cyclo[C(O)CCHCHCHCH]* + * → cyclo[C(O)CCCHCHCH]* + H* over Ir(100) | RPBE//rev-vdW-DF2 | forward barrier E_a,fwd, referenced to the adsorbed reactant 0.49 eV
V₂N (space group P-31m, No. 162), point defect Si_V | RPBE on r²SCAN geometries (remark: not checked against measurements) | dissolution energy of Si with elemental bulk Si and V as reference states 2.47 eV
InSb (F-43m) with Be on 3.12% of the In sites (4.5×10²⁰ cm⁻³), periodic array of neutral dopants, at the undoped r2SCAN+rVV10 lattice, no spin-orbit coupling | r2SCAN (remark: not checked against measurements) | doped-to-undoped band velocity ratio at the Fermi surface, corrected for supercell band folding 0.98 | unfolded spectral weight at the Fermi level 98 % | proportion of the band's wavefunction weight on Be sites at E = E_F 0.4 % | contribution of the replaced host atom to the band at the Fermi surface before doping 0.7 %
reaction cyclo[CCCHCHCH]* → CCHCHCHC* on Al-terminated D023-ZrAl3(110) | harmonic transition-state theory on r²SCAN+rVV10//rev-vdW-DF2 (remark: the same calculation in rev-vdW-DF2 missed its lab check on barriers) | log10 of the forward rate coefficient in s⁻¹ at 200 °C 2.6 | log10 of the forward rate coefficient in s⁻¹ at 300 °C 4.5 | log10 of the forward rate coefficient in s⁻¹ at 400 °C 5.9 | log10 k_b(300 °C) in s⁻¹, backward reaction 9.1
Ga-Zn-O in the amorphous phase (Ga:Zn at. ratio 1:5), Ga atom (with a share of the trapped electrons; neighbours O at 1.85, 1.85 and 1.90 Å; nearest metal Zn at 2.53 Å; 2.56 Å from the defect) at interstitial H (charge -1; as a hydroxyl; nearest metals Zn at 2.3 Å, Zn at 2.4 Å, Zn at 2.6 Å, Ga at 2.6 Å and Zn at 2.6 Å) | r2SCAN (remark: a learned potential made the glass; metals trap two of the electrons, and in HSE06 such forms are almost never as stable as charge +1; includes a lasting rearrangement of the glass) | s-electron gain inside the atomic sphere vs. the same atom with no defect 0.06
near-interfacial Pt_Si defect with H incorporated in Si₃N₄-on-Si(001), depth in Si = 3.9 Å, relative to interface 1 | HISS (remark: one site in one model; shallow levels aren't counted) | thermodynamically stable charge state with the Fermi level at the Si valence band maximum 1 e | equilibrium defect charge for the Fermi level at E_C of Si -1 e
thermal ALD of W on W(110) from WCl6, then Zn(C2H5)2, doses: 10 Pa for 2 s then 100 Pa for 10 s, with 5 s purges | a mean-field microkinetic model on RPBE//rev-vdW-DF2 (worse than guessing on published processes) (remark: this model missed its lab check; no growth of W, with solid C favoured; that may be false, as this functional puts deposition too far uphill) | net growth per cycle (GPC) of W at 300 °C 0.00 atoms/nm² | net growth per cycle (GPC) of W at 400 °C 0.00 atoms/nm²
Ti substituting for Si at the coincidence interface of tetragonal MoSi2(110) with Ta-terminated WC-type TaN(0001), one solute atom per 0.71 nm², matched at 4:9 surface cells, rotated by 0.1°, TaN strained by 2.8% and 2.5% | PBEsol (remark: not checked against measurements; an idealized interface, with no sites tried inside the TaN) | ΔE_seg for the lowest-energy segregation site, bulk MoSi₂ substitutional reference (negative = attractive) -1.07 eV
HfAl₂O₅ glass, reaction Al-O + H2 → Al-H + H-O of one molecule with one Al-O bond, local geometry of one bond selected for a low transition state: length 1.8 Å, Al–O–Al angles involving it 120° and 131°, 4 O nearest neighbours at the attacked Al, 3 Al at the leaving O | transition-state theory on r²SCAN+rVV10 (remark: not checked against measurements; a learned potential made the glass; other bonds change too; may be several orders of magnitude too high; the search is unsure in glasses with a metal; rough, as the saddle's unstable mode wasn't resolved; no tunnelling or back reaction) | common logarithm of the rate constant in s⁻¹ at T = 25 °C, given a molecule neighboring the bond 9.2
first transition state in the aqueous cleavage of the Si-C bond of SiF3-CH2OH (a cluster model of a low-k film, as made or after a plasma) by water, 3 further explicit waters, in pure water, associative path; at this point: Si-O forms and H transfer | B3LYP-D4/C-PCM | silicon–carbon separation along the bond to the leaving group 1.874 Å | absolute value of the imaginary frequency 144 cm⁻¹ | forming Si–O bond distance 2.314 Å | ∠(forming bond, bond to LG) 176 °
Si dangling bond (backed by two N and one O) with an added SH near the Si₂N₂O/Si(001) interface, a-Si₂N₂O side of interface 2, d = 3.4 Å | r2SCAN (remark: one site in one model; shallow levels aren't counted; a lower structure may be missing; its depth differs with its charge) | defect charge stable across the Si bandgap 0.00 e
a-SiO₂ with a free-OH surface coverage of 1.4 groups/nm², etch step (*O)2Si(OH)2 + H2O(g) → (*O)Si(OH)3 + *OH (H2O breaking the Si-O back bond, with a neighbouring group of the surface as the proton's relay; once the site has reacted with 1 H2O), reaction site: Si, initial bonds to O: 1.61, 1.62, 1.63 and 1.63 Å, bond broken: 1.63 Å, cell area: 1.45 nm² | HSE06-D3(BJ)//r²SCAN+rVV10 with a ωB97M-V cluster correction (remark: not checked against measurements; one patch of a glass that a learned potential made; one site of one small amorphous model; the surface is metastable, as it has a lower form) | adsorption energy E_ads before reaction (negative = exothermic) -0.57 eV | reaction energy from separated reactants to product -0.16 eV
bixbyite In₂O₃, point defect Gd_In, indium site of C2 point symmetry, uncharged defect | r2SCAN | Gd off-centering distance d_off 0.00 Å
the aqueous equilibrium [Te(C6H5O7)(OH)4]⁻ ⇌ [TeO(C6H5O7)(OH)3]²⁻ + H⁺, ligand, in any protonation state: citrate | r²SCAN-D4/SMD//B3LYP-D4 with 12 explicit outer waters (remark: the same calculation in ωB97M-V/SMD missed its lab check; the method's mean absolute error on like measurements is 2.6 log units) | pKa value at 25 °C 2.7
monoclinic ZrO₂, (Nb_Zr–N_O) defect complex, charge state 0, at the O site coordinated by 4 Zr at 2.15–2.27 Å | r2SCAN | atoms-in-molecules (AIM) charge of one zirconium atom 2.8 Å from the defect's center 2.63 e | atoms-in-molecules (AIM) charge of one zirconium atom 3.1 Å from the defect's center 2.64 e | atoms-in-molecules (AIM) charge of one oxygen atom 3.1 Å from the defect's center -1.28 e | atoms-in-molecules (AIM) charge of one oxygen atom 3.2 Å from the defect's center -1.29 e | Bader charge on a single O atom at 3.4 Å from the defect centre, the lower of 2 distinct values there -1.36 e | mean Bader charge on the 2 O atoms in the higher-valued of 2 groups at 3.4 Å from the defect centre -1.29 e
La,W co-doped antipolar orthorhombic Pbca Hf₀.₅Zr₀.₅O₂ with 6.25% La and 3.12% W on the cation sites, stress-free, Zr₁₅Hf₁₄La₂WO₆₄ SQS supercell, one configuration | r2SCAN (remark: not checked against measurements) | energy relative to the polar o-phase (Pca2_1) -11.4 meV per formula unit
RuAl (CsCl-type) Σ7(321)[-111] STGB with Ni substituted for Al, areal solute density 3.0 atoms/nm² | r²SCAN + Landauer transport (remark: this method missed its lab check on pure metals' clean boundaries; may not be converged) | change in specific resistance relative to the clean grain boundary 0.21 fΩ m² | area-normalized resistance 1.33 fΩ m² | electron reflection coefficient R (mean) 64.5 % | area-normalised Landauer conductance, G/A 0.4858 ×10¹⁵ S/m²
amorphous In-Ga-Zn oxide (In:Ga:Zn = 1:1:4), O atom (bonded to 2 Ga and 1 Zn; 2.69 Å from the defect) at an O vacancy (charge 0; the missing O was bonded to 2 Ga and 2 Zn; nearest metals Ga at 1.5 Å, Ga at 1.6 Å, Zn at 2.5 Å, Zn at 2.8 Å and Zn at 3.3 Å) | r2SCAN (remark: not checked against measurements; a learned potential made the glass; includes a lasting rearrangement of the glass; with the core hole its sign may differ) | initial-state oxygen 1s core-electron binding energy minus its mean value in the film without defects 0.16 eV | O 1s binding energy shift in the initial-state approximation, relative to the same atom without the defect -0.26 eV
HF attack on a MoO₂(OH)-OMoO₂OH cluster representing MoO₃ with Mo–O bond rupture in aqueous medium, explicit solvation by 6 further H2O, 1 mol dm⁻³ etchant, mechanism in which the metal first coordinates the new ligand | LC-ωPBE-D3(BJ)/SMD//B3LYP-D4 (remark: this method missed its lab check; the metal has fewer neighbors than in many solids, so may react far more easily than its film; the metal may hold too few waters; ωB97M-V's barriers on metals are below measured ones; forms with a further bridge, which can be much lower, were left out) | free energy of activation ΔG_act (25 °C, max. rise from reactants or any prior minimum) 48.9 kJ/mol | base-10 logarithm of the per-bond Eyring rate in s⁻¹ at 25 °C and an etchant concentration of 1 mol L⁻¹ 4.2
cubic Y2O3 (space group Ia-3), Zr on Y's site, charge 0, spin 1/2, on the Y site with 6 O at a mean 2.28 Å, about C3 symmetry, nucleus: Y with 6 O at 2.25 to 2.33 Å, 3.52 Å from the atom with the most spin, mean of 3 alike | HSE06 (remark: hardly checked against measurements for such a metal; the isotropic part lacks core polarization) | yttrium-89 principal hyperfine coupling closest to zero -3.93 MHz | intermediate-magnitude principal value of the ⁸⁹Y hyperfine tensor -4.17 MHz | largest-magnitude principal component of A(⁸⁹Y) -4.35 MHz
Si-I, (Fᵢ–Sn_Si) defect complex, spin state with total moment 0 μB for defect charge +1 and 1 μB for defect charge 0, metastable form of the defect at charge +1 | HISS (remark: it has rearranged away from the named sites; one charge is never the lowest (negative U); the pair isn't bound at some charges; from an extrapolated curve; such barriers missed their lab check, and real ones can be far lower) | classical thermal barrier for electron capture from the 1D configuration-coordinate model, starting charge state +1 0.02 eV | activation barrier for capture of an electron at charge +1, Marcus model 0.00 eV | Marcus activation energy for hole capture by the defect in charge state 0 2.44 eV
wurtzite ZnO:Ga with 4.17% cation-site substitution and 2.08% of cation sites vacant for charge compensation, unstressed, one Zn₄₅Ga₂O₄₈ SQS, uniform polarity inversion across the flat-layer hexagonal state | PBEsol | spontaneous polarization P_s (half the switched charge along c) 85.1 μC/cm2
Ni (space group Fm-3m, No. 225), [011]-oriented step edge on the (100) face, no reconstruction, monolayer-high, from the (5 -1 1) vicinal surface with 6.1 Å wide terraces | r²SCAN+rVV10 on rescaled PBEsol geometries (remark: such dipoles came out smaller than the few measured ones) | step dipole moment per repeat unit (positive when it reduces the work function) 0.116 D
β-Si3N4(0001) with 6.0 NH2 and 6.0 NH per nm², reaction N-H* + Cu(acac)2 → N-Cu(acac)* + Hacac (first ligand exchange), 1.50 nm² cell | rev-vdW-DF2//r²SCAN+rVV10 (remark: r2SCAN+rVV10 missed its lab check on barriers; a higher saddle may lie on the way; the saddle covers only a later part of the step; the saddle covers only part of the step) | ΔE‡_rev (adsorbed products) 0.02 eV
amorphous In-Ga oxide (In:Ga = 3:1), O atom (bonded to 3 In at 2.05 to 2.15 Å), defect-free, quenched sample 7 | r²SCAN with semicore states (remark: such values missed their lab check; a learned potential made the glass) | ¹⁷O quadrupolar coupling constant C_Q 4.38 MHz
unfunctionalized MgO(100), ordered monolayer of the amine C6H7N (R-NH2 → RNH2*, R = phenyl), 3.25 molecules/nm², 2 per cell | rev-vdW-DF2 (remark: this kind of calculation missed its lab check; such tilts were far too large) | mean θ_tilt (tail axis to surface normal) 54.5 °
bare Al(111), ordered monolayer of the phosphonic acid C11H25O4P (R-PO(OH)2 → RPO3H* + ½ H2, R = 11-hydroxyundecyl), 3.63 molecules per nm², 1 per cell | rev-vdW-DF2 (remark: this kind of calculation missed its lab check; such changes were mostly too negative; a thicker slab binds a little more weakly) | work function shift ΔΦ on coating -0.84 eV
wurtzite ZnO (space group P63mc), Si on O's site | r²SCAN with HSE06 band edges (remark: an unsure finite-size correction; the host's gap may be too narrow; the carriers probably lie mostly on the host's atoms) | transition level (4+/6+) above E_v 0.43 eV | transition level (4+/6+) below E_c 2.12 eV
diamond (C), (O_C–B_C) defect complex, charge -2, C1 symmetry, atom: the defect's B, with 1 O and 3 C as neighbours | RPBE at r²SCAN's lattice | Einstein frequency along the stiffest axis (all other atoms fixed) 1018 cm⁻¹
amorphous In-Ga-Zn-O (In:Ga:Zn = 3:2:1), In atom (bonded to 6 O at 2.15 to 2.30 Å), melt-quench model no. 8, without defects | LAK on r²SCAN geometries (remark: such values missed their lab check, which had only other elements; a learned potential made the glass) | indium-115 quadrupolar coupling C_Q 132 MHz
InAlP2 (space group P-4m2), F on P's site | r²SCAN with HSE06 band edges | maximum stable charge state 2 e
Al2O3 on Al0.25Ga0.75N(0001), N atom (bonded to 3 Ga at 1.86 to 1.88 Å; 0.0 Å from the defect's centre; 1.0 Å into the Al0.25Ga0.75N from the interface at the N face (000-1) of Al0.25Ga0.75N) at an N dangling bond (backed by three Ga) (charge -1; 1.0 Å into the Al0.25Ga0.75N from the interface at the N face (000-1) of Al0.25Ga0.75N) in a stack | HSE06 ΔSCF (remark: atoms' shifts narrowly missed their lab check; one small model of the interface; the glass has partly ordered) | N 1s BE shift (reference: mean line position inside defect-free Al₀.₂₅Ga₀.₇₅N) -1.60 eV